Calculated properties

Crystal	Symmetry	Method	Bader partial charge averaged over Ca sites [e]	Bader partial charge averaged over Fe sites [e]	Bader partial charge averaged over Ge sites [e]
CaFeGe (calcium iron germanide)	No. 129	DFT (r2SCAN)	1.34	0.13	-1.48